First-principles data

* amorphous SiO2 with 4.1 OH per nm², etch step (*O)2SiF2 + HCl(g) → (*O)SiClF2 + *OH (HCl breaking the Si-O back bond; once the site has reacted with 1 HF), at a site where one Si atom starts bonded to F at 1.57, F at 1.58, O at 1.59, O at 1.61 Å, 1.45 nm² cell: r²SCAN+rVV10 (remark: one patch of a glass that a learned potential made; one site of one small amorphous model; the surface is metastable, as it has a lower form) zero-point energy correction to the activation barrier, relative to the adsorbed state -0.02 eV, ΔZPE‡ (separated reactants → TS) 0.03 eV, zero-point correction to the adsorption energy before reaction 0.05 eV, reaction ZPE change, ΔZPE_rxn (product minus separated reactants) 0.12 eV